Simulation summary

When cubic NbCoNiAl (F-43m, #216) (+2% uniaxial strain along [111], other dimensions held) is calculated with r2SCAN meta-GGA, the net magnetic moment is 0.42 μB per atom.